Calculated properties

compound  symmetry  case  functional  result
Mg2GeSiO6  P21/c  (010) surface plane, d_slab = 10.1 Å  HISS  calculated minimum vertical band gap 5.621 eV
BeZnTe2  P3m1  -  HSE12s  calculated minimum vertical band gap 2.808 eV; reciprocal of the direction-averaged inverse hole effective mass 0.332 m_e
GaAl2P3  Cmc21  (110) surface, 7.6 Å film  HISS+SOC  calculated minimum vertical band gap 2.956 eV
CdTiTeO6  P312  -  r2SCAN+D3(BJ)-ATM  calculated minimum vertical band gap 3.055 eV